Calculated properties

## pristine (0001) facet of Co, ordered monolayer of the phosphonic acid C4H11O3P (R-PO(OH)2 → RPO3* + H2, R = butyl), 4.76 molecules/nm², 1 per cell
rev-vdW-DF2 results
remark: not checked against measurements; uncertain by about 0.2 μB
change in the ferromagnetic slab's spin moment on coating: 0.6 μB per molecule